With DFT-PBEsol, we obtain for Ni2SeS (P-6m2) a crystal density of 6.887 g/cm^3, an average nearest-neighbor distance ⟨d_NN⟩ of 2.391 angstrom, a lattice parameter a of 3.524 angstrom, a c lattice constant of 5.122 angstrom and an average distance from the Ni site to its 6 nearest neighbors of 2.404 angstrom.
With DFT-PBEsol, we obtain for BaZrO3 (I4/mcm) a crystal density of 6.296 g/cm^3, an average nearest-neighbor distance ⟨d_NN⟩ of 2.240 angstrom, a lattice parameter a of 5.899 angstrom, a c lattice constant of 8.384 angstrom and a mean distance between the Ba site and its first-shell neighbors of 2.896 angstrom. Measurements on BaZrO3 (cubic, Pm-3m) find a density of 6.26 g/cm³ (theoretical (X-ray) density).